DFT results

DD-PBE0 on HSE06 geometries predicts that gallium on the aluminum site complexed with carbon on the oxygen site in alpha-alumina (+3 charge state, S = 1/2, symmetry close to C1) has a total spin-up minus spin-down population of the Al atoms of 0.07 electrons, a total spin-up minus spin-down population of the C atoms of 0.60 electrons, a total spin-up minus spin-down population of the Ga atoms of 0.03 electrons and a total spin-up minus spin-down population of the O atoms of 0.30 electrons.